First-principles data

According to HSE06 + transition-state theory with a kT/h prefactor, a Si3≡Si• dangling bond near the Al2O3/Si(001) interface (0.5 Å into the Si from interface 2, the lower (001) face of Si against Al2O3, total charge 0, reaction: Si• + H2 → Si-H + H) (remark: one path at one site in one model; the released atom ends up bonded, not free; this method missed its lab check) has a log10 of the zero-point-corrected forward rate per second (at 125 °C) of 1.9, a log10 of the zero-point-corrected forward rate per second (at 400 °C) of 6.6, a log10 of the zero-point-corrected reverse rate per second (at 125 °C) of 2.5 and a log10 of the zero-point-corrected reverse rate per second (at 400 °C) of 7.0.
At the HSE06 on r2SCAN geometries level, an In atom (bonded to 6 O; 3.13 Å from the defect) at interstitial H (charge -1; as H on metal; nearest metals Zn at 1.6 Å, Ga at 1.8 Å, In at 3.1 Å, Ga at 3.2 Å and Ga at 3.2 Å) in amorphous phase of In-Ga-Zn-O with 1:2:1 cation stoichiometry (remark: such values missed their lab check, which had only other elements; a learned potential made the glass; usually not the lowest form at this charge) shows a quadrupole coupling C_Q of ¹¹⁵In of 319 MHz.
At the ωB97M-V//ωB97X-D3(BJ) level, the gas-phase dissociative electron attachment e⁻ + Ta(NEtMe)2 → Ta(NEtMe) + NEtMe⁻ (remark: not checked against measurements) shows a thermochemical threshold energy at 0 K of 3.35 eV.
According to RPBE//rev-vdW-DF2, the surface reaction Hf(NH)Br2(ads) → Hf(HBr)NBr(ads) on HfN(100) with Hf/N termination (remark: the program warned about an electronic state; probably too high; only an estimate, as no saddle converged) has an activation barrier from the adsorbed reactant of 3.17 eV.
According to ωB97M-V//ωB97X-D3(BJ), the gas-phase dissociative ionization e⁻ + InCl2(NMe3) → InCl2⁺ + NMe3 + 2 e⁻ (remark: not checked against measurements) has a thermochemical threshold energy at 0 K of 9.25 eV.
According to LAK on r2SCAN geometries, an O atom (bonded to 3 In and 1 Ga; 3.33 Å from the defect) at interstitial H (charge +1; as a hydroxyl; nearest metals Ga at 2.4 Å, In at 2.6 Å, Zn at 2.6 Å, Ga at 2.8 Å and In at 3.1 Å) in amorphous phase of In-Ga-Zn-O with 3:2:1 cation stoichiometry (remark: such values missed their lab check; a learned potential made the glass) has a quadrupole coupling C_Q of ¹⁷O of -2.09 MHz.
According to PBE0-D3(BJ)//ωB97X-D3(BJ), the gas-phase reaction WCl5 + cyclo[OSiH2OSiH2OSiH2] → W(OSiH2OSiH2OSiH2Cl)Cl4 (second reactant: a molecular model of a siloxane ring of three Si; surface modeled: silica) (remark: not checked against measurements; strong spin-orbit coupling is left out) has an activation enthalpy at 298 K (from separated reactants, doublet path) of 30.5 kJ/mol.
According to LAK on r2SCAN geometries, an O atom (bonded to 2 In, 1 Ga and 1 Zn; 3.92 Å from the defect) at interstitial H (charge -1; as a hydroxyl; nearest metals Zn at 2.4 Å, In at 2.6 Å, Zn at 2.6 Å, In at 2.7 Å and Zn at 2.9 Å) in amorphous phase of In-Ga-Zn-O with 5:1:3 cation stoichiometry (remark: such values missed their lab check; a learned potential made the glass; it may ionize in a larger cell; metals trap two of the electrons, and in HSE06 such forms are almost never as stable as charge +1; includes a lasting rearrangement of the glass) has a quadrupole coupling C_Q of ¹⁷O of -1.77 MHz.
At the PBE0-D3(BJ) level, the gas-phase reaction Ir(EtCp)(CO)2 + NH3 → Ir(NH2)(CO)2 + EtCpH shows a magnitude of the transition state's imaginary frequency of 566 cm-1, a N-H distance in the transition state (breaking bond) of 1.531 Å, a Ir-C distance in the transition state (breaking bond) of 3.180 Å, a C-H distance in the transition state (forming bond) of 1.223 Å and a Ir-N distance in the transition state (forming bond) of 2.062 Å.
According to ωB97M-V//r2SCAN+rVV10, the reaction N-H* + Si2H6 → N-SiH3* + SiH4 (first ligand exchange) on β-Si3N4(0001) with mixed NH2 (6.0 per nm²) and NH (6.0 per nm²) termination (surface supercell of 1.50 nm²) (remark: not checked against measurements) has an adsorption energy before reaction (negative if bound) of -0.42 eV, a reaction energy (from the separated reactants to the separated products) of -0.81 eV, a reaction energy (from the separated reactants to the adsorbed products, before desorption) of -1.07 eV and a desorption energy of the gaseous product of 0.26 eV.
According to ωB97M-V//ωB97X-D3(BJ), the gas-phase dissociative ionization e⁻ + AlMe2(SiH3) → AlMe2 + SiH3⁺ + 2 e⁻ (remark: not checked against measurements) has a thermochemical threshold energy at 0 K of 11.05 eV.
According to HSE06 ΔSCF on r2SCAN+rVV10 geometries, a surface Ti atom (bonded to 5 O, and to Cl of the adsorbate; 0.8 Å below the adsorbate-free surface's top heavy atom) beside the adsorbed product of the step MoO2Cl2 → MoO2Cl* + Cl* on bare anatase TiO2(101) (coverage 0.86 per nm²) (remark: its lab check passed, but had no case like this; the product may have lower forms; less sure for a transition metal in a compound) has a core-level Ti 2p3/2 binding-energy shift (relative to the substrate's own line) of -0.24 eV.